Computed values

## the gas-phase ion-pair formation e⁻ + SnF4(thf) → SnF3(thf)⁺ + F⁻ + e⁻, thf: tetrahydrofuran
r2SCAN-D4//ωB97X-D3(BJ) results
remark: not checked against measurements
minimum energy thermochemically required for the reaction at 0 K: 8.95 eV

## gas-phase ion-pair formation e⁻ + InMeCl → InMe⁺ + Cl⁻ + e⁻
r2SCAN-D4//ωB97X-D3(BJ) results
remark: not checked against measurements
minimum energy thermochemically required for the reaction at 0 K: 6.67 eV

## dissociative electron capture by gaseous WFCl$_5$ to give WFCl$_4$ + Cl⁻
ωB97M-V//ωB97X-D3(BJ) results
remark: not checked against measurements; far from the other functionals
minimum energy thermochemically required for the reaction at 0 K: -1.60 eV

## gas-phase ion-pair formation e⁻ + nPrSH → CH3CH2CH2S⁺ (rearranged) + H⁻ + e⁻, parent molecule: 1-propanethiol
ωB97M-V//ωB97X-D3(BJ) results
remark: not checked against measurements
minimum energy thermochemically required for the reaction at 0 K: 9.79 eV

## the gas-phase ion-pair formation e⁻ + AlHPh → AlPh⁺ + H⁻ + e⁻
PBE0-D3(BJ)//ωB97X-D3(BJ) results
remark: not checked against measurements
minimum energy thermochemically required for the reaction at 0 K: 8.85 eV

## gas-phase dissociative ionization e⁻ + ZnH(OSiMe3) → Zn(OSiMe3)⁺ (rearranged) + H + 2 e⁻
ωB97M-V//ωB97X-D3(BJ) results
remark: not checked against measurements
minimum energy thermochemically required for the reaction at 0 K: 9.54 eV

## the gas-phase ion-pair formation e⁻ + Sn(NMe2)2 → Sn(NMe2)⁺ + NMe2⁻ + e⁻
PBE0-D3(BJ)//ωB97X-D3(BJ) results
remark: not checked against measurements
minimum energy thermochemically required for the reaction at 0 K: 8.36 eV

## dissociative (e,2e) reaction of gas-phase MoO(NH$_2$) leading to neutral Mo(NH$_2$) and the O⁺ ion
PBE0-D3(BJ)//ωB97X-D3(BJ) results
remark: not checked against measurements; a structure keeps a stray imaginary mode
minimum energy thermochemically required for the reaction at 0 K: 20.15 eV

## gas-phase dissociative electron attachment e⁻ + SiH3(dmp) → SiH2(dmp)⁻ + H, dmp: 3-dimethylaminopropyl
B2GP-PLYP-D3(BJ)//ωB97X-D3(BJ) results
remark: not checked against measurements
minimum energy thermochemically required for the reaction at 0 K: 2.72 eV

## the gas-phase dissociative electron attachment e⁻ + V(NH2)4 → V(NH2)3 + NH2⁻
PBE0-D3(BJ)//ωB97X-D3(BJ) results
remark: not checked against measurements
minimum energy thermochemically required for the reaction at 0 K: 2.65 eV

## reaction SiH$_2$FCl(g) + e⁻ → SiHFCl⁺(g) + H(g) + 2e⁻
r2SCAN-D4//ωB97X-D3(BJ) results
remark: not checked against measurements
minimum energy thermochemically required for the reaction at 0 K: 11.96 eV

## the gas-phase dissociative ionization e⁻ + AlCl2(NC4H8) → AlCl(NC4H8)⁺ + Cl + 2 e⁻, ligand: pyrrolidino
B2GP-PLYP-D3(BJ)//ωB97X-D3(BJ) results
remark: not checked against measurements
minimum energy thermochemically required for the reaction at 0 K: 11.95 eV

## gas-phase ion-pair dissociation e⁻ + SiBrI → SiBr⁺ + I⁻ + e⁻
r2SCAN-D4//ωB97X-D3(BJ) results
remark: not checked against measurements
minimum energy thermochemically required for the reaction at 0 K: 7.34 eV

## gas-phase dissociative electron attachment e⁻ + Ga(MeCp) → Ga⁻ + MeCp
ωB97M-V//ωB97X-D3(BJ) results
remark: not checked against measurements; an atom's spin-orbit lowering may be too small
minimum energy thermochemically required for the reaction at 0 K: 3.32 eV

## the gas-phase dissociative electron attachment e⁻ + (CF3)2CO → CF3CO + CF3⁻, parent molecule: hexafluoroacetone
r2SCAN-D4//ωB97X-D3(BJ) results
remark: not checked against measurements
minimum energy thermochemically required for the reaction at 0 K: 1.72 eV

## gas-phase dissociative ionization e⁻ + BMe2(StBu) → BMe(StBu) + CH3⁺ + 2 e⁻
PBE0-D3(BJ)//ωB97X-D3(BJ) results
remark: not checked against measurements
minimum energy thermochemically required for the reaction at 0 K: 14.04 eV

## gas-phase dissociative ionization e⁻ + MgCpH → MgH⁺ + Cp + 2 e⁻
B2GP-PLYP-D3(BJ)//ωB97X-D3(BJ) results
remark: not checked against measurements
minimum energy thermochemically required for the reaction at 0 K: 10.66 eV

## dissociative (e,2e) reaction of gas-phase SiF$_2$Cl leading to neutral SiF$_2$ and the Cl⁺ ion
PBE0-D3(BJ)//ωB97X-D3(BJ) results
remark: not checked against measurements
minimum energy thermochemically required for the reaction at 0 K: 15.77 eV

## dissociative ionization of gaseous CO(OH)$_2$ by electron impact to give rearranged HOCO$_2$⁺, neutral H and 2 outgoing electrons, parent molecule: carbonic acid
CCSD(T)//ωB97X-D3(BJ) results
remark: a structure keeps a stray imaginary mode
minimum energy thermochemically required for the reaction at 0 K: 16.06 eV

## dissociative electron ionisation of isolated BH$_2$(NH$_3$) (products: BH$_2$, NH$_3$⁺, 2 e⁻)
B2GP-PLYP-D3(BJ)//ωB97X-D3(BJ) results
remark: not checked against measurements
minimum energy thermochemically required for the reaction at 0 K: 11.29 eV

## the gas-phase dissociative electron attachment e⁻ + Al(CF3)Cl → Al(CF3) + Cl⁻
ωB97M-V//ωB97X-D3(BJ) results
remark: not checked against measurements
minimum energy thermochemically required for the reaction at 0 K: -0.31 eV

## the gas-phase dissociative electron attachment e⁻ + SiH3(CH2Ph) → SiH2(CH2Ph)⁻ + H
CCSD(T)//ωB97X-D3(BJ) results
remark: not checked against measurements
minimum energy thermochemically required for the reaction at 0 K: 2.42 eV

## gas-phase dissociative ionization e⁻ + SnMe(OH)2 → SnMe(OH) + OH⁺ + 2 e⁻
ωB97M-V//ωB97X-D3(BJ) results
remark: not checked against measurements
minimum energy thermochemically required for the reaction at 0 K: 15.38 eV

## dissociative (e,2e) reaction of gas-phase HSCH$_2$CH$_2$SH leading to neutral HSCH$_2$CH$_2$S and the H⁺ ion, parent molecule: 1,2-ethanedithiol
CCSD(T)//ωB97X-D3(BJ) results
remark: not checked against measurements
minimum energy thermochemically required for the reaction at 0 K: 17.29 eV